First-principles data

Crystal; Symmetry; Method; Result
LaMn3Ti4O12; Im-3; r2SCAN+U; "mean Bader charge (La) 2.13 e; mean Bader charge (Mn) 1.55 e; mean Bader charge (Ti) 2.30 e; mean Bader charge (O) -1.33 e"
Mg2Ir3In; Cmmm; r2SCAN; states at Fermi level with spin-orbit coupling 0.45 per eV per atom
CsRb2KSb2O5; Cm; r2SCAN shifted to the HSE06 gap; "refractive index at long wavelengths 1.78; electronic permittivity 3.15; refractive index at 589 nm 1.83; birefringence at long wavelengths 0.069; birefringence at 589 nm 0.089; Abbe number 19"
Hf6CN; P-31c; r2SCAN; "elastic constant (C11) 250 GPa; elastic constant (C12) 115 GPa; elastic constant (C13) 93.1 GPa; elastic constant (C33) 286 GPa; elastic constant (C44) 80.1 GPa; elastic constant (C15) -16.8 GPa"
Na2UO2(P2O7); Pna21; r2SCAN; "bulk over shear modulus 2.32; longitudinal sound speed 4.63 km/s; transverse sound speed 2.42 km/s; mean sound speed 2.71 km/s; Debye temperature 340 K; minimum lattice thermal conductivity 0.93 W/(m K)"
C8H5CuN7O2; P-1; r2SCAN+rVV10; magnetisation 0.047 T
La3Au3Sb4; I-43d; r2SCAN+rVV10; "energy above hull 0.0 meV/atom; cohesive energy 4.62 eV/atom; density 9.47 g/cm³; formation energy with spin-orbit coupling -1.098 eV/atom"
Rb2UI2Br4; C2/m; HSE06; sizes of the largest moments within atomic spheres (U) 1.94 μB
Ba6Sr3Ca2; C2/m; r2SCAN; volume 60 Å³/atom
ScMn2Ge2; I4/mmm; r2SCAN; "interband ε2 (3 eV) 13; interband ε2 (5 eV) 10"
NiAu2GaO4; P-3m1; r2SCAN+U; "nearest neighbours (Au–O) 1.99 Å; nearest neighbours (Ga–O) 1.99 Å; nearest neighbours (Ni–O) 2.00 Å"
Ba2GeSe4; P21/m; r2SCAN+rVV10 shifted to the HSE06 gap; "computed onset above band gap 0.05 eV; onset of direct absorption at 10 per μm 3.26 eV; direct absorption at 589 nm 0.00 per μm; efficiency of an ideal solar cell 0.5 μm thick by direct absorption 13.7 %"
Ca5Ag4Au; P4/mmm; r2SCAN; volume 25 Å³/atom
CeNiF6; Fm-3m; r2SCAN+U shifted to the HSE06 gap; "refractive index at long wavelengths 1.56; electronic permittivity 2.44; refractive index at 589 nm 1.61; Abbe number 13; onset of direct absorption at 1 per μm 3.37 eV; computed onset above band gap 0.17 eV"
C4H9FNO3P; P212121; r2SCAN+rVV10; mean electron effective mass 1.00 m_e
CH10AlFN2O6P2; Cmcm; r2SCAN+rVV10; hydrostatic bulk modulus 28.5 GPa